First-principles data

Task: estimate the DFT (PBEsol) result for AuSnSb in P3m1.
Answer: near-Fermi-level density of states (DOS, window half-width ≈ 0.4 eV) 0.519 states/eV per atom

Q: What does r²SCAN+rVV10 give for substitutional In on the Ir site in tetragonal intermetallic IrCo5Ni in I4mm (1 in 5)?
A: The near-Fermi-level density of states (DOS, window half-width ≈ 0.4 eV) is 0.893 states/eV per atom, the spin polarisation in the vicinity of the Fermi level is -57.22 % and the largest local spin magnetic moment μ_spin is 2.020 μ_B.